First-principles data

Within r²SCAN with semicore states, an In atom (bonded to 5 O at 2.06 to 2.23 Å) in amorphous In-Ga-Zn oxide (In:Ga:Zn = 3:2:1) (defect-free, quenched sample 7) (remark: such values missed their lab check, which had only other elements; a learned potential made the glass) is found to have a ¹¹⁵In NQCC (C_Q) of -129 MHz.
An In atom (bonded to 5 O; to 6 O without the defect; 2.56 Å from the defect) at an O vacancy (charge +2; the missing O was bonded to 4 In; nearest metals In at 2.4 Å, In at 2.4 Å, In at 2.6 Å, In at 2.7 Å and In at 3.6 Å) in amorphous In-Zn mixed oxide with a molar In-to-Zn ratio of 5:1 was studied in HSE06 on r²SCAN geometries (remark: such values missed their lab check, which had only other elements; a learned potential made the glass; the sign means little, as η is near 1), where its ¹¹⁵In NQCC (C_Q) equals -219 MHz.
An In atom (bonded to 5 O; 3.98 Å from the defect) at an O vacancy holding one H (charge +1; as H on metal; the missing O was bonded to 3 In; nearest metals In at 2.1 Å, In at 2.2 Å, In at 2.2 Å, In at 3.0 Å and In at 3.5 Å) in amorphous indium gallium zinc oxide with an atomic ratio of In:Ga:Zn = 4:1:1 was studied in r²SCAN (remark: such values missed their lab check, which had only other elements; a learned potential made the glass; the sign means little, as η is near 1), where its ¹¹⁵In NQCC (C_Q) equals 175 MHz and its ηQ equals 0.98.
Within HSE06 on r²SCAN geometries, an In atom (bonded to 6 O; 3.24 Å from the defect) at interstitial H (charge -1; as a hydroxyl; nearest metals Zn at 2.4 Å, In at 2.5 Å, Zn at 2.6 Å, In at 2.7 Å and Zn at 2.7 Å) in amorphous In-Zn oxide (In:Zn = 1:2) (remark: such values missed their lab check, which had only other elements; a learned potential made the glass; it may ionize in a larger cell; metals trap two of the electrons, and in HSE06 such forms are almost never as stable as charge +1) is found to have a ¹¹⁵In NQCC (C_Q) of -245 MHz.